## CsKNa2Se2 (P4mm)
r²SCAN+rVV10 results
mean Cs Bader volume: 40.0 Å³
mean K Bader volume: 25.3 Å³
mean Na Bader volume: 10.0 Å³
mean Se Bader volume: 50.0 Å³

## Ag₄Al₅ (Cm)
r2SCAN results
mean Ag Bader volume: 19.9 Å³
mean Al Bader volume: 13.6 Å³

## SrPtN (P4/mmm)
r2SCAN results
mean Sr Bader volume: 17.6 Å³
mean Pt Bader volume: 26.6 Å³
mean N Bader volume: 12.8 Å³

## C19H15NO3S (P-1)
r²SCAN+rVV10 results
mean C Bader volume: 9.4 Å³
mean H Bader volume: 6.4 Å³
mean O Bader volume: 16.4 Å³
mean N Bader volume: 12.6 Å³
mean S Bader volume: 25.8 Å³

## Mg₃VO₄ (P2/c)
r²SCAN+U results
mean Mg Bader volume: 4.5 Å³
mean V Bader volume: 9.5 Å³
mean O Bader volume: 13.3 Å³

## CrFeCo₂ (P4/mmm)
r2SCAN results
mean Cr Bader volume: 10.2 Å³
mean Fe Bader volume: 11.4 Å³
mean Co Bader volume: 12.0 Å³

## MgCdSeS (P3m1)
r²SCAN+rVV10 results
mean Mg Bader volume: 6.6 Å³
mean Cd Bader volume: 20.8 Å³
mean Se Bader volume: 42.0 Å³
mean S Bader volume: 32.5 Å³

## TiCu₆Be₆ (Immm)
r2SCAN results
mean Ti Bader volume: 10.1 Å³
mean Cu Bader volume: 17.4 Å³
mean Be Bader volume: 2.9 Å³

## ErZnTl (P6₃/mmc)
r2SCAN results
mean Er Bader volume: 17.7 Å³
mean Zn Bader volume: 18.8 Å³
mean Tl Bader volume: 30.1 Å³

## Cs₃Np₂Cl₉ (R3̄c)
r²SCAN+U results
mean Cs Bader volume: 40.2 Å³
mean Np Bader volume: 21.4 Å³
mean Cl Bader volume: 35.0 Å³

## C16H19OP (P21)
r²SCAN+rVV10 results
mean C Bader volume: 11.1 Å³
mean H Bader volume: 6.5 Å³
mean P Bader volume: 5.3 Å³
mean O Bader volume: 17.6 Å³

## ZrTaPd₄ (Cmmm)
r2SCAN results
mean Zr Bader volume: 12.4 Å³
mean Ta Bader volume: 13.9 Å³
mean Pd Bader volume: 18.1 Å³

## InHfIrO₆ (P4₂nm)
r2SCAN results
mean In Bader volume: 11.6 Å³
mean Hf Bader volume: 10.1 Å³
mean Ir Bader volume: 11.4 Å³
mean O Bader volume: 12.6 Å³

## C₁₀H₅Cl₂NO₂ (P1̄)
r²SCAN+rVV10 results
mean C Bader volume: 8.9 Å³
mean H Bader volume: 5.3 Å³
mean O Bader volume: 17.0 Å³
mean N Bader volume: 13.6 Å³
mean Cl Bader volume: 28.1 Å³

## Y₂Pt₈As (Amm2)
r2SCAN results
mean Y Bader volume: 15.1 Å³
mean Pt Bader volume: 19.6 Å³
mean As Bader volume: 16.0 Å³

## WMo₂Al₈ (C2/m)
r2SCAN results
mean W Bader volume: 32.0 Å³
mean Mo Bader volume: 27.7 Å³
mean Al Bader volume: 9.6 Å³

## La₁₀C₄I₁₅ (P1̄)
r²SCAN+rVV10 results
mean La Bader volume: 23.7 Å³
mean C Bader volume: 16.2 Å³
mean I Bader volume: 48.3 Å³

## MgRuGe4 (I4/mcm)
r2SCAN results
mean Mg Bader volume: 5.6 Å³
mean Ru Bader volume: 18.4 Å³
mean Ge Bader volume: 19.4 Å³

## C₁₄H₁₁ClN₂OS (P1̄)
r²SCAN+rVV10 results
mean C Bader volume: 10.1 Å³
mean H Bader volume: 5.8 Å³
mean O Bader volume: 16.8 Å³
mean N Bader volume: 14.3 Å³
mean S Bader volume: 31.2 Å³
mean Cl Bader volume: 29.4 Å³

## CsRb2CrO4 (I-42m)
r²SCAN+U results
mean Cs Bader volume: 35.9 Å³
mean Rb Bader volume: 26.0 Å³
mean Cr Bader volume: 8.0 Å³
mean O Bader volume: 18.9 Å³

## AuOF (R3̄)
r2SCAN results
mean Au Bader volume: 19.1 Å³
mean O Bader volume: 11.8 Å³
mean F Bader volume: 16.5 Å³

## MgTi₂ (I4/mmm)
r2SCAN results
mean Mg Bader volume: 9.3 Å³
mean Ti Bader volume: 22.7 Å³

## CuPd₄Se₈ (R3̄m)
r2SCAN results
mean Cu Bader volume: 12.5 Å³
mean Pd Bader volume: 15.6 Å³
mean Se Bader volume: 25.6 Å³

## double perovskite La₂NiIrO₆
r²SCAN+U results
mean La Bader volume: 17.3 Å³
mean Ni Bader volume: 8.5 Å³
mean Ir Bader volume: 11.9 Å³
mean O Bader volume: 11.6 Å³

## Sr₂NiPt (R3m)
r²SCAN+rVV10 results
mean Sr Bader volume: 34.7 Å³
mean Ni Bader volume: 20.3 Å³
mean Pt Bader volume: 31.5 Å³

## ScRhAuZn (F4̄3m)
r2SCAN results
mean Sc Bader volume: 9.7 Å³
mean Rh Bader volume: 19.9 Å³
mean Au Bader volume: 21.9 Å³
mean Zn Bader volume: 12.5 Å³

## K2Cu2TiTe4 (C222)
r²SCAN+rVV10 results
mean K Bader volume: 22.1 Å³
mean Cu Bader volume: 16.5 Å³
mean Ti Bader volume: 11.8 Å³
mean Te Bader volume: 42.3 Å³

## Ba₂RuCuGa₆ (R3̄m)
r2SCAN results
mean Ba Bader volume: 27.5 Å³
mean Ru Bader volume: 22.0 Å³
mean Cu Bader volume: 18.6 Å³
mean Ga Bader volume: 20.7 Å³

## PtAlIrO₆ (P3̄1c)
r2SCAN results
mean Pt Bader volume: 12.5 Å³
mean Al Bader volume: 3.1 Å³
mean Ir Bader volume: 11.2 Å³
mean O Bader volume: 10.4 Å³

## Zr₃NiRu₂Ga₃ (P6̄2m)
r2SCAN results
mean Zr Bader volume: 13.7 Å³
mean Ni Bader volume: 15.3 Å³
mean Ru Bader volume: 21.6 Å³
mean Ga Bader volume: 16.1 Å³

## K₂LiMnCl₅ (Cmc2₁)
r²SCAN+U+rVV10 results
mean K Bader volume: 20.1 Å³
mean Li Bader volume: 4.0 Å³
mean Mn Bader volume: 12.7 Å³
mean Cl Bader volume: 32.7 Å³

## CaVF4 (I41md)
r²SCAN+U results
mean Ca Bader volume: 11.7 Å³
mean V Bader volume: 10.9 Å³
mean F Bader volume: 15.5 Å³